PBEsol ΔSCF on r2SCAN+rVV10 geometries predicts that a surface Hf atom (bonded to 5 O, and to S of the adsorbate; 0.8 Å below the adsorbate-free surface's top heavy atom) beside intact adsorbed EtSH on clean m-HfO2(001) (coverage 0.95 per nm²) (remark: its lab check passed, but had no case like this; the surface is metastable, as it has a lower form; its calibration, in a metal, may not carry over; at best metastable, as a reacted form is lower; less sure for a transition metal in a compound) has a Hf 4f7/2 core-electron binding energy (CEBE) from the adsorbate-free substrate's vacuum level on a scale anchored to one measured line of 21.70 eV.